Simulation summary

cubic zinc monoselenide (+2.25% shear deformation between [110] and [001]) was studied in DFT-LDA, where its calculated smallest direct gap equals 0.971 eV. Experimentally, unstrained ZnSe (F-43m) has a band gap of 2.58 eV (298 K, direct).
MoAu8 [I4/mmm] was studied in DFT (PBEsol), where its net magnetic moment equals 0.20 μB per atom.
Within HSE06 hybrid DFT, Mg2Pd [P-3m1] (remark: doubtful: it includes the strain energy of another functional's geometry) is found to have a formation energy of -0.59 eV per atom.
Within DFT (PBEsol), Ca2PdSi [Amm2] is found to have a lowest optical phonon at the zone centre (negative if imaginary) of 84.09 cm⁻¹, an electron-phonon coupling constant λ of 0.431 and an electrons' mean free path at 300 K of 5.152 nm.